Computed values

HSE06 run on monoclinic gallium aluminum arsenide GaAlAs2 (space group P21/m) finished: calculated lowest direct band-gap energy E_dir = 0.926 eV